Computed values

HSE06 run on monoclinic ZrO₂ in P2₁/c, scandium atom occupying a zirconium lattice site adjacent to an oxygen vacancy, charge 0, spin 1/2, on the O site with 3 Zr at a mean 2.09 Å, about C1 symmetry, nucleus: Zr with 7 O at 2.06 to 2.27 Å, 3.4 Å from the atom with the most spin (remark: hardly checked against measurements for such a metal; much of the isotropic part may be the PAW potential's error; the isotropic part is numerically unsure by about 3 MHz; the orbital term is left out, and may be large; the isotropic part lacks core polarization) finished: ⁹¹Zr isotropic hyperfine coupling constant = -8.74 MHz